Computed values

N substituting for O near the a-Al2O3/a-InGaZn4O7 interface, distance to interface 1 = 2.2 Å, in a-InGaZn4O7, Zn coordination number 4; HISS (remark: one site in one model; shallow levels aren't counted; includes a wider rearrangement of the stack; a more oxidized form may be more stable); most stable defect charge state with the Fermi energy at the amorphous InGaZn4O7 valence-band edge: 5 e; q(EF = E_CBM), a-InGaZn4O7: -1 e